Computed values

We ran GGA-PBEsol on Bi at the Si position (Bi_Si) in SiC (space group R3m) (biaxial ε_∥ = +2% on (111), doping level 1/16) and found that its calculated widest gap near the Fermi level is 1.266 eV and its calculated gap between filled and empty levels is 0.000 eV. When undoped SiC (6H, P63mc) is measured, the band gap is 3.0 eV (300 K). We ran GGA-PBE on CdZnO₂ (space group R3m) and found that its lattice constant a is 3.428 Å, its lattice constant c is 17.23 Å, its density is 5.963 g/cm³, its mean distance to the nearest neighbour is 2.049 Å and its shortest distance between two atoms is 1.967 Å.